[r²SCAN] F at the [1-100](11-24) STGB in hcp Ru (tilt axis [1-100], boundary plane (11-24)), solute on the Ru site 1.0 Å away from the interface plane, boundary area of 0.65 nm² per solute atom (remark: this method missed its lab check): solute segregation energy, referenced to a substitutional site in bulk Ru (negative values favour segregation) = -1.14 eV
[r²SCAN] Ag at the coincidence interface of Ru(0001) with N-terminated TiN(111), substituting on the most compressed Ru site, one solute atom per 1.01 nm², matched at 16:13 surface cells, rotated by 13.9°, TiN strained by 0.3% and 0.3% (remark: not checked against measurements; an idealized interface, with no sites tried inside the TiN): solute segregation energy, referenced to a substitutional site in bulk Ru (negative values favour segregation) = -0.67 eV